First-principles data

Task: estimate the PBEsol result for interphase-boundary diffusion of Bi along the coincidence-matched Cu(111)/Ru(0001) interface (13:12 coincidence cell, rotation angle 16.1°, Ru strained by -2.7% and -2.7%) (remark: the same calculation in r2SCAN missed its lab check; an idealized interface).
Answer: energy of substitutional Bi relative to the lowest-energy Bi configuration there 0.00 eV and energy of the Bi–vacancy complex on Cu sites above the most stable Bi configuration there 0.24 eV